HSE06 run on Al2In2PAsSb2 in Cm, uniaxial strain ∥ [100]: -1.5%, transverse dimensions constant (remark: without LO-TO splitting) finished: maximum zone-center phonon frequency (no LO-TO splitting) = 366 1/cm
MACE-MPA-0 (machine-learned potential) run on yttrium niobate in I41/amd (remark: without LO-TO splitting) finished: maximum zone-center phonon frequency (no LO-TO splitting) = 873 1/cm [experiment: YNbO4 (M fergusonite (monoclinic), C2/c): highest zone-centre phonon = 815 cm⁻¹ (powder, Raman-active modes only, Raman spectroscopy)]